Simulation summary

formula; case; theory; remark; result
reaction TiBr4* + Si* → TiBr3* + SiBr* on Si-terminated TiSi(210) (axes b < c < a); -; optB88-vdW//rev-vdW-DF2; this method puts whole depositions too far uphill; reaction energy for separately adsorbed reactants and products -0.05 eV
reaction Ru(Me-amd)(CO)* → Ru(Me-amd)* + CO* on Ru(0001); Me-amd: N,N'-dimethylacetamidinate; rev-vdW-DF2; this method puts whole depositions too far uphill; reaction energy for separately adsorbed reactants and products 0.28 eV
bare W(110); reaction imidazole → C3H3N2* + H* (by C-H scission), 1.13 nm² cell; RPBE//r2SCAN+rVV10; not checked against measurements; energy change from isolated reactants to adsorbed products, surface annealed -1.33 eV
otherwise H-passivated Si(001)-2×1 surface with rebonded SB steps; "reaction C2H4(g) → C2H4* (addition to dangling bonds; one C atom bonds to each site) at two neighbouring rebonded atoms at a step's foot (bare Si and bare Si), 4.73 nm² slab cell"; ωB97M-V//r2SCAN+rVV10; not checked against measurements; reaction energy ΔE, separated reactants → product -2.93 eV
SiCl2OH(ads) → SiClOH(ads) + Cl(ads) on hexagonal MoSi2(10-11) (Si termination); -; optB88-vdW//rev-vdW-DF2; not checked against measurements; reaction energy for separately adsorbed reactants and products -0.30 eV
splitting of adsorbed H2 into 2 hydrogen adatoms on the (111) surface of rhodium precovered with 2.5 ethylcyclopentadienyl ligands per square nanometer; simulation cell of 1.57 nm² in the surface plane; rev-vdW-DF2; "not checked against measurements; an adsorbed state may be short-lived; it may split as it lands"; reaction energy for separately adsorbed reactants and products -0.77 eV
amorphous SiO2 after drying, with exposed, strained Si and a free OH coverage of 1.4 per nm²; reaction O-H* + SnCl4 → O-SnCl3* + HCl, lateral cell area: 1.45 nm²; ωB97M-V//r2SCAN+rVV10; "not checked against measurements; one patch of a glass that a learned potential made; the slab has a lower form"; "final-state energy with products adsorbed, relative to reactants at infinite separation -0.16 eV; overall energy change of reaction from isolated reactants to isolated products 0.12 eV; energy cost of desorbing the volatile by-product 0.28 eV"
amorphous Al2O3 with 7.2 OH per nm²; "reaction O-H* + Hf(NMe2)4 → O-Hf(NMe2)3* + HNMe2 (Hf(NMe2)4 = tetrakis(dimethylamido)hafnium) at a full inhibitor layer of acetic acid (bound by AcOH + OH* → C2H3O2* + H2O; 5.4 per nm²), 1.11 nm² cell"; HSE06-D3(BJ)//r2SCAN+rVV10; "not checked against measurements; a surface atom is drawn up, over an unknown barrier; one patch of a glass that a learned potential made; the reference layer relaxed to a lower form; the slab has a lower form"; "final-state energy with products adsorbed, relative to reactants at infinite separation 0.73 eV; overall energy change of reaction from isolated reactants to isolated products 0.82 eV"
reaction Ti(NH2)(Cp)* → Ti(Cp)* + NH2* on N/Ti-terminated TiN(100); -; r2SCAN+rVV10//rev-vdW-DF2; this method puts whole depositions too far uphill; reaction energy for separately adsorbed reactants and products 1.60 eV
CNH* → NH* + C* on Al-terminated RuAl(100); -; rev-vdW-DF2; not checked against measurements; reaction energy for separately adsorbed reactants and products 0.27 eV
dissociation of adsorbed CH3NCH into adsorbed CH3NC and H on the Al/Rh-terminated RhAl(110) surface; -; r2SCAN+rVV10//rev-vdW-DF2; not checked against measurements; reaction energy for separately adsorbed reactants and products 0.00 eV
CNH2* → NH2* + C* on Ni/Si-terminated NiSi(111); -; RPBE//rev-vdW-DF2; "not checked against measurements; the surface itself rearranges"; reaction energy for separately adsorbed reactants and products -0.58 eV
*CH3C(CH2)N + *O → *CH3C(CH)N + *OH on Mo(111); -; RPBE//rev-vdW-DF2; not checked against measurements; reaction energy for separately adsorbed reactants and products -0.22 eV
surface step AlH(CH3)2Cl* + TaCl4* → Ta(CH3)Cl4* + AlH(CH3)Cl* on the aluminum-terminated (110) face of Al3Ta; -; rev-vdW-DF2; "this method puts whole depositions too far uphill; the program warned about an electronic state"; reaction energy for separately adsorbed reactants and products 0.48 eV
cleavage of hydrogen from surface-bound CH3CHCH2, with CH3CHCH and H both staying adsorbed, on TaSi2(10-12) terminated by silicon; -; optB88-vdW//rev-vdW-DF2; not checked against measurements; reaction energy for separately adsorbed reactants and products -0.14 eV
bare monoclinic HfO2(-111); etch step SF4(g) → F (on 1 Hf) + SF3 (on 2 Hf and 1 O) (SF4 breaking its S-F bond), 1.31 nm² cell; r2SCAN+rVV10; not checked against measurements; ΔE_rxn (separated reactants → product) -3.08 eV
Si0.5Ge0.5(100)-(2×1), with one H on each dimer atom; etch step (*Ge)2(*SiH)GeH + O(g) → (*Ge)2(*SiH)Ge• + OH(g) (O• taking H), 1.22 nm² cell; r2SCAN+rVV10; "not checked against measurements; a structure isn't fully relaxed; one random arrangement of the alloy; other bonds change too"; "final-state energy relative to the separated reactants (products still adsorbed) -3.83 eV; energy required to desorb the volatile reaction product 2.32 eV"
CH2OH* → CHOH* + H* on the N-terminated ε-TaN(10-11) surface; -; r2SCAN+rVV10//rev-vdW-DF2; not checked against measurements; reaction energy for separately adsorbed reactants and products -0.55 eV
H-free amorphous silicon oxycarbide with 9 at.% C (Si42C10O64 model); reaction Si-O + NH3 → Si-NH2 + H-O of one molecule with one Si-O bond, one bond selected for low E_TS, r = 1.67 Å, CN(attacked Si) = 4 O, CN(leaving O) = 2 Si, θ(Si–O–Si) = 158°; rev-vdW-DF2 on r2SCAN+rVV10 geometries; "the same calculation in r2SCAN+rVV10 missed its lab check on reaction energies; the glass is a bond-switching model"; net reaction energy E_rxn (reference: molecule in vacuum and empty glass matrix, negative values favorable) -0.51 eV
the reaction Ni(CO)2* → Ni(CO)* + CO* on Al/Ni-terminated NiAl(110); -; optB88-vdW//rev-vdW-DF2; this method puts whole depositions too far uphill; reaction energy for separately adsorbed reactants and products 0.38 eV
amorphous Ta2O5 with 4.7 OH per nm²; "reaction O-H* + MoO2Cl2 → O-MoO2Cl* + HCl at a full inhibitor layer of (dimethylamino)trimethylsilane (bound by SiMe3(NMe2) + H* → SiC3H9* + C2H7N; 3.9 per nm²), 1.27 nm² cell"; optB88-vdW//r2SCAN+rVV10; "not checked against measurements; one patch of a glass that a learned potential made; the slab has a lower form"; overall energy change of reaction from isolated reactants to isolated products 1.15 eV
B-doped silica glass with B/Si = 4/15 (simulated as Si30B8O72); reaction B-O + H2O → B-OH + H-O of one molecule with one B-O bond, one scissile bond (1.36 Å, chosen for a low TS), attacked B center bound to 3 O, leaving-group O to 1 B and 1 Si at 141° to the scissile bond; r2SCAN on r2SCAN+rVV10 geometries; "the same calculation in r2SCAN+rVV10 missed its lab check on reaction energies; the glass is a bond-switching model"; net reaction energy E_rxn (reference: molecule in vacuum and empty glass matrix, negative values favorable) -0.40 eV
clean Pt(111) surface; "reaction [C5H14NSi]* + HfCl4 → Cl* + [C5H14NSi]HfCl3* at a full inhibitor layer of (dimethylamino)trimethylsilane (bound by SiMe3(NMe2) → SiC5H14N* + ½ H2; 1.8 per nm²), lateral cell area: 1.67 nm²"; optB88-vdW//r2SCAN+rVV10; not checked against measurements; final-state energy with products adsorbed, relative to reactants at infinite separation -0.73 eV
Si3H8* dissociation to SiH3SiH2* + SiH3* on NbSi2(10-12)-Si; -; RPBE//rev-vdW-DF2; not checked against measurements; reaction energy for separately adsorbed reactants and products -0.93 eV